crystal & system & method & remark & result \\
\hline
adlayer of NH on the Al-terminated (110) facet of ZrAl3 in the D0₂₃ structure & supercell area of 1.47 nm² & optB88-vdW//rev-vdW-DF2 & not checked against measurements & E_f per adsorbate at 0.7 nm⁻² (average, referenced to NH3(g) and H2(g)) -1.19 eV; E_f per adsorbate at 2.0 nm⁻² (average, referenced to NH3(g) and H2(g)) -1.17 eV; E_f per adsorbate at 4.1 nm⁻² (average, referenced to NH3(g) and H2(g)) -1.14 eV; E_f per adsorbate at 6.1 nm⁻² (average, referenced to NH3(g) and H2(g)) -1.11 eV; E_f per adsorbate at 8.2 nm⁻² (average, referenced to NH3(g) and H2(g)) -1.07 eV; E_f per adsorbate at 10.2 nm⁻² (average, referenced to NH3(g) and H2(g)) -1.04 eV \\
adsorbed layer of C atoms on Al-terminated Ni2Al3(10-11) & supercell area of 1.21 nm² & r²SCAN+rVV10//rev-vdW-DF2 & not checked against measurements; lies above a mixture of thinner and denser layers in rev-vdW-DF2 & E_f per adsorbate at 5.0 nm⁻² (average, referenced to CH4(g) and H2(g)) 1.79 eV \\
an adlayer of atomic Si on Al/Cu-terminated η2-CuAl(001) (axes b < c < a) & 1.23 nm² cell & RPBE//rev-vdW-DF2 & not checked against measurements & E_f per adsorbate at 0.8 nm⁻² (average, referenced to SiH4(g) and H2(g)) -0.25 eV; E_f per adsorbate at 2.4 nm⁻² (average, referenced to SiH4(g) and H2(g)) -0.11 eV; E_f per adsorbate at 4.1 nm⁻² (average, referenced to SiH4(g) and H2(g)) -0.04 eV; E_f per adsorbate at 10.6 nm⁻² (average, referenced to SiH4(g) and H2(g)) 0.16 eV; E_f per adsorbate at 12.2 nm⁻² (average, referenced to SiH4(g) and H2(g)) 0.16 eV; E_f per adsorbate at 14.6 nm⁻² (average, referenced to SiH4(g) and H2(g)) 0.20 eV \\
CH3O adsorbed on Ir(100) & supercell area of 1.19 nm² & RPBE//rev-vdW-DF2 & at best metastable in rev-vdW-DF2; a forced packing, past saturation & adlayer formation energy per adsorbate at 11.8 nm⁻², from CH4(g), H2O(g) and H2(g) 2.80 eV \\
adlayer of MoCp on Si-terminated Mo5Si3(110) & supercell area of 1.68 nm² & RPBE//rev-vdW-DF2 & not checked against measurements; a forced packing, past saturation & adlayer formation energy per adsorbate at 6.0/nm², with bulk Mo, gaseous CH4 and gaseous H2 as reference states 8.27 eV \\
NH adsorbed on Rh(100) & supercell area of 1.16 nm² & optB88-vdW//rev-vdW-DF2 & the surface itself rearranges; lies above a mixture of thinner and denser layers in rev-vdW-DF2 & E_f per adsorbate at 10.3 nm⁻² (average, referenced to NH3(g) and H2(g)) 0.23 eV \\